Simulation summary

| compound | space group | method | average volume per atom [Å³ per atom] |
|---|---|---|---|
| Ga2Al2AsBi3 | P3m1 | optPBE-vdW | 31.2 |